crystal & system & method & near-Fermi-level density of states (DOS, window half-width ≈ 0.2 eV) [states/eV per atom] & average electron speed at the Fermi level [10⁵ m/s] \\
\hline
fluorite-type cobalt disilicide & at 4 GPa & DFT (PBE) & 0.346 & 7.348 \\